DFT results

formula & space group & functional & elastic shear modulus [GPa] & modulus of elasticity [GPa] & lab value \\
\hline
perovskite Mn$_2$CrSbO$_6$ & - & r²SCAN+U & 94 & 243 & - \\
Sc$_6$Rh$_2$Sn & Immm & DFT (r2SCAN) & 36 & 96 & - \\
Li$_6$Co$_5$(P$_2$O$_7$)$_4$ & P-1 & r²SCAN+U & 49 & 125 & - \\
Y$_7$NbPd$_{40}$Sn$_8$ & I4/mmm & DFT (r2SCAN) & 51 & 137 & - \\
LiInTeSe & I2$_1$2$_1$2$_1$ & r²SCAN+rVV10 & 13 & 35 & - \\
Y$_3$MgAl$_2$ & P-3m1 & DFT (r2SCAN) & 39 & 95 & - \\
Cu$_2$MgO$_4$ & I4$_1$/amd & r²SCAN+U+rVV10 & 25 & 68 & - \\
KSbO3 & Fd-3m & r²SCAN+rVV10 & 84 & 208 & - \\
Mn2VO5 & C2/c & r²SCAN+U & 55 & 142 & - \\
SrLaNi8B2 & P6/mmm, hexagonal & DFT-PBEsol & 76 & 195 & - \\
Zr$_8$N$_5$ & P-4m2 & r²SCAN+rVV10 & 88 & 231 & - \\
Nb15SiB16 & Cmm2 & DFT (r2SCAN) & 185 & 450 & - \\
Sb(BF4)F4 & P21/c & r²SCAN+rVV10 & 7 & 18 & - \\
Mg24Zn7MnTe32 & P-43m & r²SCAN+rVV10 & 15 & 40 & - \\
Hf$_3$NiGe$_3$ & C2/m & DFT-PBEsol & 80 & 205 & - \\
PtSnSi & R-3m & DFT (r2SCAN) & 25 & 68 & - \\
Co$_5$Al$_6$ & P-3m1 & DFT (r2SCAN) & 108 & 261 & - \\
Mg2GeO4 & Fd-3m & r²SCAN+U & 109 & 271 & shear modulus 110 GPa (spinel, single crystal, 298 K) \\
V$_3$SiC & Cmcm & DFT (r2SCAN) & 125 & 317 & - \\
Y$_3$InO & Pm-3m & r²SCAN+rVV10 & 53 & 133 & - \\
TaRu$_4$Ga$_3$ & I4/mmm & DFT (r2SCAN) & 119 & 306 & - \\
Hf2ZrO & Cc & r²SCAN+rVV10 & 80 & 205 & - \\
KTa2Nb2O6 & P4/mmm & DFT (r2SCAN) & 120 & 303 & - \\
Fe$_3$Sn$_2$ & R-3m & DFT-PBEsol & 65 & 164 & - \\